Computed values

Compound, System, Theory, Remark, Result
a free-standing (010) film of 6 cation layers cut from polar orthorhombic (Pmn21) HfO2, "indexed on a 3.4 × 5.1 × 3.8 Å cell, with 1 H2O taken up on each face per 26 Å² cell", HSE06 on r2SCAN+rVV10 geometries, not checked against measurements; sensitive to the arrangement of H; the k-mesh can miss a band edge, "EA (bulk band edge, mean of both faces) 1.60 eV"
freestanding (010)-oriented nonpolar Pbcn ZrO₂ thin film with a thickness of 6 cation layers, "indices defined for lattice constants 5.0, 5.6, 5.2 Å, nothing adsorbed", r2SCAN+rVV10, not checked against measurements; the Pbcn crystal isn't quite a minimum; it may have no barrier to the lower form; only metastable; the k-mesh can miss a band edge, "EA (bulk band edge, mean of both faces) 0.08 eV"
freestanding (100)-oriented nonpolar Pbcn Hf₀.₅Zr₀.₅O₂ thin film with a thickness of 6 cation layers, "orientation given for a 4.9 Å × 5.7 Å × 5.2 Å cell, alternating hafnium and zirconium planes, biaxial strain ε = -3%, bare surfaces", HSE06 on r2SCAN+rVV10 geometries, not checked against measurements; it may have no barrier to the lower form; only metastable; the k-mesh can miss a band edge, bulk-based electron affinity of the surface with the higher vacuum level 2.40 eV; bulk-based EA of the surface with the lower E_vac 2.14 eV
isolated TiO₂(101) slab of 6 cation layers cleaved from bulk anatase (I41/amd), "Dy-doped on Ti sites in a 2×1 cell, 2 Dy and 1 O vacancy per 39 Å² cell, bare, dopants in the middle layers", one-shot HSE06 on r2SCAN+rVV10 orbitals and geometries, not checked against measurements; one-shot gaps come out too wide in this compound; the k-mesh can miss a band edge; 4f levels left out, EA (higher-vacuum-level surface) 4.03 eV; electron affinity relative to the lower of the film's two vacuum levels 3.84 eV; theoretical VBM–CBM gap (counting any surface states) 4.4 eV
a free-standing (100) film of 8 cation layers cut from rock salt (Fm-3m) ZnO, "2×2 cell, with 2 H2O taken up on each face per 36 Å² cell", one-shot HSE06 on r2SCAN+rVV10 orbitals and geometries, not checked against measurements; sensitive to the arrangement of H; the k-mesh can miss a band edge, "EA (bulk band edge, mean of both faces) 3.41 eV"
isolated slab of 10 cation layers cleaved from bulk rutile GeO₂ (P42/mnm) along the (001) plane, "cell: 2×2, cell area: 78 Å², HF uptake: 4 per face per cell", r2SCAN+rVV10, not checked against measurements; sensitive to the arrangement of H; the k-mesh can miss a band edge, "EA (bulk band edge, mean of both faces) 5.23 eV"
isolated slab of 4 cation layers cleaved from bulk rutile SnO₂ (P42/mnm) along the (110) plane, "2×1 slab, +2 O (as peroxide) per surface per 43 Å² cell", r2SCAN+rVV10, not checked against measurements; the k-mesh can miss a band edge, "EA (bulk band edge, mean of both faces) 6.76 eV"